Crystal  Symmetry  Functional  Result
Co2IrRuSi4  Pmmm  PBEsol  volume 11.8 Å³ per atom
GaLa2O2  I4/mmm  r2SCAN  calculated band gap 0.00 eV